Simulation summary

* V0.25Mo0.75 in #229, randomly substituted solid solution: r2SCAN mixing energy -91.7 meV/atom, interaction parameter -0.489 eV per shared site, density 9.37 g/cm³, volume above Vegard's law 0.0 %
* bixbyite In2O3, Mg-Al pair (Mg_In–Al_In): HSE06 transition level above valence band (0/-1) 0.95 eV, transition level below conduction band (0/-1) 1.65 eV
* scheelite-type BaWO4 in I41/a, Sm on Ba's site: r²SCAN with HSE06 band edges (remark: further charges may be stable; 4f levels left out) transition level above valence band (+1/0) 4.86 eV, transition level below conduction band (+1/0) 1.46 eV
* Gd2OSe2 (101) surface in #62, terminated by Se (out of GdSe2) over GdSe (out of GdSe2) and GdSe: r2SCAN moment within spheres of topmost atoms (Gd) 6.82 μB
* baddeleyite-type HfO2, Nb-N pair (Nb_Hf–N_O): PBE0 (remark: the host may rearrange around N_O–Nb_Hf(+4)) transition level above valence band (+5/+4) 1.27 eV, transition level above valence band (+4/+3) 1.61 eV
* W17O47 (100) surface in #10, terminated by O over W, O, O and WO2: r2SCAN outer atoms move out from slab middle (O) -0.59 Å
* NbW4Mo3 (011) surface in #47, terminated by WMo over WMo and NbW and, on the other side, terminated by WMo over NbW: r2SCAN mean surface energy 3.66 J/m², mean tensile surface stress averaged over directions 2.8 N/m
* La3RhO6 in #148: r2SCAN calculated least direct gap 1.75 eV
* Fe6GaGe (112) surface in #123, terminated by Fe6GaGe over Fe6GaGe: r2SCAN moment within spheres of topmost atoms (Fe) 2.82 μB
* V2C (001) surface in #62, terminated by V over half a layer of V and C: r2SCAN work function 3.82 eV
* BN, S migration by the interstitial mechanism, zinc-blende, charge +2, unpaired electrons: 2: HSE06 (remark: If the spin changes on the way, to 0 unpaired electrons, the barrier in r2SCAN could be as low as 4.10 eV; If the spin changes on the way, to 0 unpaired electrons, the barrier in HSE06 could be as low as 4.08 eV; this method missed its lab check) migration barrier (in all three dimensions) 4.94 eV
* CuAuSn in I4/mmm, neutral Cu vacancy, Cu-rich: r2SCAN unrelaxed formation energy 0.15 eV, change of net moment 0.0 μB
* tetragonal Sr2MgWO6, substitutional Al impurity at the Mg site (Al_Mg): HSE06 (remark: further charges may be stable) transition level above valence band (+1/0) 4.09 eV, transition level below conduction band (+1/0) 0.37 eV
* sulvanite-type Cu3TaS4 in #215, Cu vacancy (V_Cu), growth conditions most conducive to defect formation: r²SCAN with HSE06 band edges formation energy with Fermi level in mid gap -0.09 eV
* wurtzite ZnSe, substitutional Tb impurity at the Zn site (Tb_Zn), growth conditions most conducive to defect formation: r²SCAN with HSE06 band edges formation energy with Fermi level at valence band top (charge +1) -0.15 eV, formation energy with Fermi level at valence band top (charge 0) 2.28 eV, formation energy with Fermi level at valence band top (charge -1) 5.19 eV
* Y5Si4 (010) surface in #62, terminated by Si over Y: r2SCAN outer atoms move out from slab middle (Si) -0.14 Å